Simulation summary

* Cs3Na3As2 (P3m1): PBEsol volume 37.8 A^3/atom
* Zn2OCl2 (Fddd), uniaxial strain ∥ [001]: +0.5%: HSE06 calculated smallest valence-to-conduction band gap at the same k-point 3.967 eV, hole effective mass (harmonic mean over directions) 1.329 m_e, strain energy per atom 0.039 meV per atom, uniaxial stress σ (positive in tension) 0.404 GPa